DFT results

| crystal | system | functional | remark | C_Q (e²qQ/h) of ¹⁷O [MHz] |
|---|---|---|---|---|
| amorphous InGaZnO4 cooled from the melt at 270 K/ps | O atom (bonded to 1 In and 2 Ga at 1.87 to 2.09 Å), defect-free, melt-quenched sample 4 | HSE06 on r²SCAN geometries | such values missed their lab check; a learned potential made the glass | 5.21 |